We ran vdW-DF-cx on Ga substituting for Hf (site 1 of 2) in HfSeS (P3m1) (1 in 8) (remark: doubtful) and found that its total spin magnetic moment of the cell is 0.406 μB and its maximum atom-resolved spin moment is 0.056 μB.
We ran LDA on a neutral vacancy on the Sb sublattice in orthorhombic ordered In0.5Al0.5P0.5Sb0.5 (Pmm2) (32-atom host supercell) and found that its total spin magnetic moment of the cell is 0.961 μB and its maximum atom-resolved spin moment is 0.213 μB.
We ran AM05 on a Ga-for-Ni substitution in ilmenite TiNiO3 (R-3) (1 in every 8 substituted) and found that its total spin magnetic moment of the cell is 13 μB and its maximum atom-resolved spin moment is 1.427 μB.
When Pb substituting for P (site 1 of 2) in a sheet of AgP2BiS6 (1 in 6) is calculated with r²SCAN (remark: doubtful), the total spin magnetic moment of the cell is 0.954 μB.
When the neutral N self-interstitial in tetragonal GeSi2N4 (I-42d) (28-atom host supercell) is calculated with PBE+D3(BJ), the total spin magnetic moment of the cell is 1 μB and the maximum atom-resolved spin moment is 0.222 μB.
When a neutral B vacancy (3-fold site) in BaB2S4 (Cc) (28-atom cell) is calculated with PBEsol, the total spin magnetic moment of the cell is 1 μB and the maximum atom-resolved spin moment is 0.298 μB.
When a Sn-for-Al substitution (site 2 of 2) in orthorhombic ordered Sc0.25Al0.75N (Pmm2) (1 in every 12 substituted) is calculated with r²SCAN (remark: doubtful), the total spin magnetic moment of the cell is 0.111 μB and the maximum atom-resolved spin moment is 0.009 μB.
When a neutral vacancy on the In sublattice (site 2 of 3) in triclinic ordered In0.5Al0.5As (P1) (24-atom host supercell) is calculated with HSE06 (remark: doubtful), the total spin magnetic moment of the cell is 0.500 μB and the maximum atom-resolved spin moment is 0.177 μB.
We ran PBE+D3(BJ) on Cl substituting for Te (site 2 of 2) in W3MoSe6Te2 (P3m1) (1 in 8) (remark: doubtful) and found that its total spin magnetic moment of the cell is 0.100 μB and its maximum atom-resolved spin moment is 0.017 μB.
We ran PBE on a neutral Cd vacancy (4-fold site) in Cd2AsI (R3m) (28-atom cell) (remark: doubtful: the moment doesn't fit the electron count, so bands are partly filled on this k-mesh) and found that its total spin magnetic moment of the cell is 0.998 μB and its maximum atom-resolved spin moment is 0.380 μB.
We ran r²SCAN on a Cl-for-S substitution in trigonal PtS2 (P-3m1) (-0.8% biaxial strain in the (0001) plane, 1/18 doping) (remark: doubtful) and found that its total spin magnetic moment of the cell is 0.481 μB and its maximum atom-resolved spin moment is 0.066 μB.
When a neutral vacancy on the Sb sublattice in rhombohedral SbFeO3 (R3m) (30-atom host supercell) is calculated with PBEsol, the total spin magnetic moment of the cell is 1.032 μB and the maximum atom-resolved spin moment is 3.662 μB.
When Pb substituting for In in a sheet of InGaSSe (1 in 9) is calculated with PBEsol (remark: doubtful), the total spin magnetic moment of the cell is 0.500 μB and the maximum atom-resolved spin moment is 0.089 μB.
When Sb substituting for S in Zr2N2S (P63/mmc) (1 in 8) is calculated with mBJ (remark: doubtful: the moment doesn't fit the electron count, so bands are partly filled on this k-mesh), the total spin magnetic moment of the cell is 0.555 μB and the maximum atom-resolved spin moment is 0.150 μB.
We ran vdW-DF on a N-for-O substitution (site 4 of 4) in monoclinic WTiBi2O8 (C2) (with 6.25% nitrogen) and found that its total spin magnetic moment of the cell is 1 μB and its maximum atom-resolved spin moment is 0.751 μB.
We ran PBEsol on a P-for-S substitution (site 4 of 4) in rhombohedral Hg3Cu6As4S12 (R3) (1 in every 12 substituted) (remark: doubtful) and found that its total spin magnetic moment of the cell is 0.268 μB and its maximum atom-resolved spin moment is 0.035 μB.
We ran PBEsol on an Al-for-Si substitution in beta-SiC (1 in every 27 substituted) (remark: doubtful: the moment doesn't fit the electron count, so bands are partly filled on this k-mesh) and found that its total spin magnetic moment of the cell is 0.765 μB and its maximum atom-resolved spin moment is 0.024 μB.
We ran PBE on a neutral vacancy on the Mg sublattice in rhombohedral MgGeN2 (R-3m) (28-atom host supercell) (remark: doubtful: the run may have ended in a false, metastable or unconverged electronic or spin state) and found that its total spin magnetic moment of the cell is 2.022 μB and its maximum atom-resolved spin moment is 0.141 μB.
We ran PBEsol on a neutral vacancy on the Zn sublattice in trigonal ZnCdMgS3 (P3m1) (24-atom host supercell) (remark: doubtful: the moment doesn't fit the electron count, so bands are partly filled on this k-mesh) and found that its total spin magnetic moment of the cell is 1.7 μB and its maximum atom-resolved spin moment is 0.253 μB.
We ran PBE on the neutral Y self-interstitial in rhombohedral AlYO3 (R32) (40-atom host supercell) and found that its total spin magnetic moment of the cell is 1 μB and its maximum atom-resolved spin moment is 0.116 μB.
When a neutral Ti vacancy in normal spinel Mg2TiO4 (Fd-3m) (28-atom cell) is calculated with PBE, the total spin magnetic moment of the cell is 0.000 μB and the maximum atom-resolved spin moment is 0.033 μB.
We ran PBEsol on a Se-for-Br substitution in tetragonal ordered CsI0.5Br0.5 (I4/mmm) (-0.8% biaxial strain in the (001) plane, 1/8 doping) and found that its total spin magnetic moment of the cell is 1 μB and its maximum atom-resolved spin moment is 0.329 μB.
When a S-for-Cl substitution in tetragonal MgCl2 (P42/mnm) (-1% biaxial strain in the (001) plane, 1/16 doping) is calculated with PBEsol, the total spin magnetic moment of the cell is 1 μB and the maximum atom-resolved spin moment is 0.447 μB.
We ran PBE+U on Sn substituting for Cr in a sheet of CrOCl (1 in 8) and found that its total spin magnetic moment of the cell is 20 μB and its maximum atom-resolved spin moment is 2.993 μB.